Calculated properties

rutile TiO2 with 2 Ti replaced by Nd and 1 oxygen vacancy in a supercell of 16 formula units, most stable configuration found, cell and ions fully relaxed, P1 symmetry, ideal rutile axes (a ≤ b) | DFT (LDA) (remark: the same calculation in r2SCAN+rVV10 missed its lab check; the rutile cell is partly reconstructed; the rutile cell can't hold a distortion that may lower it; the cell is polar, so this may be a frozen ferroelectric's response; undoped rutile TiO2 comes out much too soft) | relative weight of the soft mode in the phonon part of the permittivity (E ∥ a) 0.15
Sr3Ti2O7 member of the Ruddlesden-Popper homologous series, -0.5% biaxially strained (001) film, I4/mmm structure, axes as in the high-symmetry RP parent cell, a ≤ b | r²SCAN+rVV10 (remark: this method missed its lab check; r2SCAN+rVV10 missed a lab check of how strain shifts anatase's soft mode) | relative weight of the soft mode in the phonon part of the permittivity (E ∥ a) 0.75 | proportion of the ionic dielectric response along b arising from the soft phonon 0.75